DFT results

lead at the coincidence-lattice interface of copper (111) with the nitrogen-terminated (111) face of TiN, Γ = 1/0.66 atoms/nm², 4:3 interface supercell, twisted by 30°, TiN lattice strained -2.4% and -2.4% by r²SCAN (remark: not checked against measurements; an idealized interface, with no sites tried inside the TiN) -> energy change on moving the solute from a substitutional site in bulk Cu to the most stable segregation site 0.12 eV
S at the fcc Cu Σ5 (310)[001] symmetric tilt GB, most stable interstitial site that displaces no host atom, one solute atom per 0.81 nm² by r²SCAN (remark: this method missed its lab check) -> dopant or impurity segregation energy, bulk Cu substitutional site as zero (negative if trapped) -0.65 eV